Relaxed structures from a DFT study of an As vacancy near the interface of pseudomorphic In0.5Al0.5As on In0.5Ga0.5As(001)

They can include metastable forms and reference structures, such as a clean host or a free molecule. Learned potentials proposed many of the starting structures, and made any amorphous part.

A periodic cell (Al48As191Ga48In96, charge -3), relaxed in HSE06:
383
Lattice="11.8138 11.8138 0 -11.8138 11.8138 0 0 0 35.1779" pbc="T T T"
As -4.317 4.44 0.682
As 1.592 4.437 0.683
As -1.599 7.394 0.683
As 4.309 7.389 0.681
As -10.221 10.345 0.687
As -4.317 10.348 0.689
As 1.588 10.344 0.681
As 7.499 10.342 0.683
As -7.504 13.299 0.685
As -1.6 13.299 0.687
As 4.307 13.301 0.679
As 10.218 13.299 0.684
As -4.316 16.25 0.685
As 1.588 16.253 0.689
As -1.596 19.204 0.684
As 4.309 19.21 0.69
In -0.004 5.913 2.145
In 5.903 5.912 2.149
In -0.005 11.819 2.149
In 5.903 11.821 2.144
In -0.003 0.006 2.151
Ga -2.957 2.959 2.153
Ga 2.95 2.958 2.156
In -5.91 5.913 2.151
Ga -8.864 8.867 2.162
Ga -2.957 8.867 2.157
Ga 2.949 8.864 2.151
Ga 8.857 8.864 2.155
In -5.912 11.821 2.154
Ga -2.959 14.773 2.159
Ga 2.949 14.772 2.156
In -0.005 17.728 2.155
As -1.588 4.432 3.621
As 4.318 4.432 3.624
As -4.316 7.383 3.625
As 1.59 7.382 3.621
As -7.495 10.34 3.63
As -1.589 10.339 3.625
As 4.318 10.338 3.618
As 10.225 10.338 3.624
As -10.223 13.29 3.626
As -4.318 13.29 3.628
As 1.589 13.289 3.623
As 7.497 13.289 3.621
As -1.59 16.245 3.627
As 4.318 16.245 3.624
As -4.317 19.196 3.624
As 1.59 19.197 3.629
In 0 2.953 5.094
Ga -2.95 5.904 5.092
Ga 2.954 5.905 5.093
In -5.906 8.858 5.098
In 0.001 8.858 5.092
In 5.906 8.859 5.092
Ga -8.86 11.813 5.099
Ga -2.953 11.811 5.097
Ga 2.955 11.808 5.09
Ga 8.86 11.812 5.093
In -5.908 14.767 5.097
In 0 14.765 5.095
In 5.908 14.765 5.093
Ga -2.954 17.718 5.097
Ga 2.955 17.717 5.097
In -0.001 20.674 5.098
As -4.309 4.423 6.559
As 1.595 4.425 6.563
As -1.583 7.375 6.56
As 4.322 7.376 6.561
As -10.22 10.331 6.567
As -4.311 10.331 6.566
As 1.596 10.329 6.56
As 7.5 10.331 6.562
As -7.492 13.284 6.566
As -1.584 13.282 6.564
As 4.323 13.278 6.557
As 10.229 13.284 6.561
As -4.313 16.238 6.566
As 1.595 16.235 6.565
As -1.586 19.19 6.564
As 4.324 19.188 6.566
In -5.896 5.896 8.037
In 0.006 5.899 8.039
Ga -2.945 8.849 8.035
Ga 2.958 8.85 8.035
In -5.902 11.806 8.04
In 0.007 11.801 8.036
In 5.91 11.803 8.038
Ga 2.96 14.749 8.032
Ga -8.856 14.759 8.039
Ga -2.949 14.757 8.038
Ga 8.866 14.758 8.036
In -5.904 17.712 8.039
In 0.004 17.711 8.038
Ga -2.952 20.664 8.037
Ga 2.958 20.664 8.039
In 0.003 23.621 8.04
As -1.579 4.415 9.502
As 4.325 4.416 9.505
As -4.303 7.37 9.502
As 1.6 7.371 9.504
As -7.488 10.323 9.504
As -1.575 10.316 9.501
As 4.326 10.319 9.502
As 10.229 10.323 9.501
As -10.216 13.28 9.505
As -4.308 13.277 9.505
As 1.601 13.272 9.501
As 7.504 13.279 9.5
As -1.582 16.228 9.504
As 4.335 16.216 9.494
As -4.311 19.184 9.504
As 1.598 19.183 9.503
In 0.011 2.942 10.986
Ga -2.938 5.892 10.981
Ga 2.963 5.891 10.983
In -5.893 8.846 10.978
In 0.014 8.843 10.987
In 5.91 8.839 10.985
Ga -8.851 11.8 10.981
Ga -2.939 11.792 10.975
Ga 2.961 11.79 10.981
Ga 8.864 11.799 10.977
In 0.009 14.746 10.977
In 5.917 14.745 10.989
In -5.898 14.752 10.985
Ga -2.948 17.702 10.981
Ga 2.971 17.691 10.961
In 0.003 20.659 10.979
As -4.303 4.416 12.444
As 1.605 4.413 12.448
As -1.567 7.355 12.45
As -10.217 10.32 12.438
As -4.299 10.317 12.44
As 7.504 10.319 12.44
As -7.485 13.27 12.445
As -1.573 13.261 12.437
As 4.331 13.256 12.448
As 10.231 13.271 12.438
As -4.305 16.224 12.446
As 1.613 16.218 12.427
As -1.583 19.178 12.441
As 4.335 19.161 12.422
As 4.331 7.355 12.451
As 1.611 10.309 12.454
Ga -2.937 2.937 13.921
In -5.888 5.893 13.925
In 0.027 5.886 13.943
Ga -2.933 8.838 13.918
Ga 2.969 8.824 13.942
In -5.885 11.798 13.923
In 0.017 11.789 13.923
In 5.906 11.767 13.936
Ga -8.842 14.749 13.932
Ga -2.939 14.734 13.917
Ga 2.967 14.739 13.917
In -5.897 17.689 13.94
In 0.02 17.691 13.898
Ga -2.956 20.65 13.923
Ga 2.968 20.634 13.889
In 0.006 23.612 13.921
As -7.478 10.279 15.336
As -1.562 4.395 15.393
As 4.336 4.395 15.402
As 1.63 7.338 15.418
As -4.297 7.37 15.388
As -1.566 10.304 15.381
As 4.349 10.269 15.416
As 10.227 10.316 15.373
As -10.214 13.268 15.377
As -4.302 13.273 15.386
As 1.612 13.262 15.385
As 7.493 13.277 15.366
As -1.555 16.21 15.35
As 4.325 16.227 15.375
As -4.306 19.173 15.389
As 1.596 19.18 15.36
Ga -8.831 11.755 16.807
Ga 8.848 11.794 16.838
Ga -2.931 17.67 16.837
Ga 2.958 17.712 16.845
In 0.048 2.941 16.895
Ga -2.922 5.889 16.855
Ga 3.002 5.864 16.929
In 5.893 8.747 16.941
In 0.026 8.829 16.864
In -5.884 8.861 16.867
Ga -2.931 11.787 16.856
Ga 2.972 11.766 16.856
In -5.88 14.749 16.907
In 0.009 14.737 16.857
In 5.912 14.75 16.856
In 0.003 20.646 16.852
As -4.311 4.424 18.31
As -1.55 7.341 18.334
As -10.226 10.324 18.291
As -4.3 10.334 18.33
As 1.637 10.279 18.335
As 7.502 10.31 18.308
As -7.473 13.174 18.26
As -1.569 13.258 18.315
As 4.32 13.269 18.315
As 10.204 13.275 18.294
As -4.245 16.222 18.308
As 1.596 16.238 18.308
As -1.595 19.179 18.301
As 4.311 19.2 18.308
As 1.675 4.346 18.387
As 4.411 7.215 18.464
In -5.903 5.915 19.777
In 0.074 5.867 19.81
Al 2.998 8.768 19.796
Al -8.85 8.886 19.779
Al -2.923 8.853 19.763
In 0.021 11.773 19.771
In 5.909 11.78 19.787
In 11.753 11.756 19.766
Al -8.771 14.575 19.835
Al -2.99 14.681 19.812
Al 2.953 14.756 19.769
Al 8.864 14.759 19.773
In -0.013 17.705 19.792
Al -2.962 20.645 19.786
In -5.801 11.901 19.86
In -5.845 17.408 20.068
As -1.608 4.431 21.235
As -4.315 7.405 21.232
As -1.601 10.338 21.239
As 4.312 10.307 21.248
As 10.179 10.31 21.244
As -7.514 10.393 21.216
As -10.315 13.212 21.207
As 1.599 13.288 21.233
As 7.503 13.285 21.234
As -1.623 16.244 21.225
As 4.303 16.247 21.229
As -4.265 19.186 21.239
As 1.599 19.208 21.223
As 1.664 7.32 21.308
As -4.466 13.519 21.387
In -7.34 15.748 21.741
Al -3.024 11.923 22.575
In 0.013 2.963 22.693
Al -2.961 5.924 22.688
In 0.018 8.845 22.675
In 5.917 8.803 22.696
In -5.92 8.922 22.676
Al 2.952 11.804 22.69
Al 8.853 11.809 22.711
Al -8.862 11.894 22.713
In -0.026 14.777 22.679
In 5.903 14.769 22.693
Al 2.948 17.737 22.694
In -0.002 20.679 22.702
Al -3.006 17.676 22.762
Al 3.022 5.857 22.88
As -7.489 13.601 23.859
As -4.494 16.097 23.908
As -10.213 10.358 24.145
As -4.33 10.429 24.113
As -1.642 13.32 24.133
As 1.593 16.253 24.149
As 4.304 19.229 24.144
As -4.317 4.442 24.157
As 1.481 4.473 24.25
As -1.641 7.43 24.155
As 7.496 10.329 24.163
As 1.583 10.353 24.164
As 4.3 13.294 24.159
As 10.203 13.305 24.16
As -1.601 19.204 24.161
As 4.314 7.449 24.268
In -5.982 12.051 25.39
Al 2.941 2.951 25.541
Al -3.049 14.887 25.487
In -5.825 17.648 25.509
In 0 0.011 25.609
In -5.918 5.937 25.603
Al -8.858 8.906 25.609
Al -3.004 8.934 25.579
In 5.9 11.81 25.614
In -0.038 11.857 25.575
Al 2.942 14.782 25.611
Al 8.844 14.775 25.622
In -0.001 17.744 25.615
Al -2.952 20.673 25.625
In -0.099 5.945 25.663
Al 2.945 8.914 25.659
As 4.288 4.462 27.025
As -7.485 10.463 26.975
As -4.328 13.348 27.005
As -1.631 16.266 27.045
As -1.669 4.448 27.127
As -4.326 7.427 27.067
As 1.566 7.411 27.088
As -1.625 10.376 27.064
As 4.294 10.386 27.125
As 10.207 10.357 27.085
As -10.22 13.313 27.068
As 1.579 13.307 27.075
As 7.49 13.297 27.089
As 4.299 16.266 27.077
As -4.321 19.188 27.065
As 1.611 19.223 27.077
In -0.008 2.971 28.52
Al 2.949 5.916 28.505
In -0.029 8.897 28.526
In 5.904 8.856 28.516
In -5.938 8.951 28.465
Al -8.864 11.839 28.509
Al 8.854 11.826 28.546
Al -2.999 11.868 28.485
In -5.93 14.8 28.475
In -0.033 14.802 28.504
In 5.894 14.787 28.535
Al -2.956 17.742 28.525
Al 2.949 17.747 28.539
In -0.002 20.691 28.53
Al -3.003 5.944 28.556
Al 2.933 11.856 28.559
As 1.591 4.448 29.995
As -4.338 4.452 30.025
As -1.622 7.415 30.008
As 4.29 7.399 29.997
As 7.496 10.341 30.005
As -10.21 10.357 29.995
As -4.322 10.372 29.981
As 1.578 10.36 30.012
As -7.513 13.322 29.985
As -1.626 13.317 29.983
As 4.295 13.324 30.024
As 10.205 13.314 30.008
As -4.322 16.255 29.985
As 1.586 16.259 29.996
As -1.603 19.216 30.007
As 4.309 19.254 29.975
In -0.012 5.925 31.446
In 5.899 5.919 31.442
In -5.921 11.843 31.442
In -0.029 11.844 31.448
In -0.002 0.016 31.451
Al -2.965 2.972 31.468
Al 2.946 2.969 31.452
In -5.934 5.95 31.455
Al -8.866 8.883 31.46
Al -2.978 8.894 31.455
Al 2.94 8.875 31.457
Al 8.856 8.874 31.467
In 5.899 11.824 31.456
Al -2.971 14.789 31.452
Al 2.936 14.797 31.472
In -0.006 17.738 31.458
As 4.3 4.447 32.927
As -1.606 4.451 32.932
As -4.318 7.405 32.933
As 1.589 7.393 32.93
As -7.51 10.36 32.93
As -1.615 10.361 32.931
As 4.297 10.351 32.932
As 10.213 10.355 32.933
As -10.218 13.302 32.931
As -4.316 13.303 32.93
As 1.584 13.304 32.932
As 7.498 13.299 32.935
As -1.608 16.259 32.93
As 4.294 16.276 32.937
As -4.315 19.203 32.93
As 1.598 19.211 32.933
In -0.006 2.966 34.386
Al -2.963 5.924 34.393
Al 2.946 5.916 34.391
In -5.917 8.88 34.392
In -0.012 8.875 34.382
In 5.9 8.87 34.385
Al -8.866 11.826 34.397
Al -2.966 11.83 34.398
Al 2.942 11.826 34.392
Al 8.856 11.824 34.397
In -5.915 14.781 34.386
In -0.012 14.782 34.392
In 5.897 14.785 34.383
Al -2.96 17.73 34.395
Al 2.943 17.739 34.406
In -0.004 20.686 34.39
